Calculated properties

Crystal & Symmetry & System & Theory & Calculated E$_{gap}$ [eV] & experiment \\
\hline
wurtzite copper(I) iodide & P6$_{3}$mc & - & DFT (LDA) & 0.96 & CuI (F-43m): band gap 2.95 eV (298 K) \\
H3AlO3 & P212121 & +1% biaxial strain in the (001) plane & PBE0@PBE & 8.22 & - \\
Hf$_{6}$CN$_{3}$ & Pm & - & LAK & 0.00 & - \\
WMoO6 & P4/mmm & P4/mmm order with 33% unlike pairs & DFT-PBE & 0.00 & - \\
PbSnBi$_{2}$ & P3m1 & -0.75% (0001) biaxial strain & DFT (LDA) & 0.00 & - \\
K$_{5}$AgS$_{3}$ & P-62m & - & DFT-PBE & 1.14 & - \\
Ru$_{2}$Co & Fmmm & - & optB86b-vdW & 0.00 & - \\
lead selenide & - & isolated sheet & HSE06@PBE & 1.59 & - \\